Calculated properties

beta-Si3N4 (P63/m), interstitial Fe, charge -2, spin 1, about Cs symmetry, nucleus: N with 3 Si at 1.70 to 1.89 Å and 1 Fe at 2.37 Å, 2.37 Å from the atom with the most spin, mean of 2 alike by r2SCAN on HSE06 geometries (remark: in a test radical the isotropic part was over 25% off the all-electron value) → a_iso(¹⁴N) 3.57 MHz, nitrogen-14 anisotropic hyperfine parameter (A∥ − a)/2 1.49 MHz